| compound | space group | case | functional | remark | result |
|---|---|---|---|---|---|
| trigonal Nb2N | P-31m | W in an interstitial position (W_i) | r²SCAN | - | Bader charge of W -1.07 e; magnetic moment of W 0 μB; relaxation volume 20.6 Å³; shortest W-Nb distance 2.26 Å |
| Ru(0001) surface with a 1/4 ML p(2×2) oxygen adlayer in hcp hollow sites | - | W atom (in Cl4W; bonded to 4 Cl, and to O and 2 Ru of the surface) of reacted WCl6 (split into Cl4W (on O and Ru) and 2 × Cl (on Ru)), adsorption density 0.99 nm⁻² | r2SCAN on r2SCAN+rVV10 geometries | other products may be lower | Bader charge of W (ground state) 1.97 e; Bader charge of W (with the core hole, counting its charge) 1.54 e; adsorbate's gain of Bader electrons with the core hole (which overstates the charge transfer) 1.26 |
| bare W(110) | - | surface W atom (bonded to 10 W, and to N of the adsorbate; 0.1 Å above the adsorbate-free surface's top heavy atom; one of 4 alike) beside the adsorbed product of the step N2H4 → NH2* + NH2* (N2H4 dissociates at its N-N bond), coverage 0.88 per nm² | r2SCAN on r2SCAN+rVV10 geometries | the product may have lower forms | Bader charge of W (ground state) 0.28 e; Bader charge of W (with the core hole, counting its charge) -0.29 e; range of the initial-state W 4f7/2 shifts over the like atoms (highest less lowest) 0.09 eV |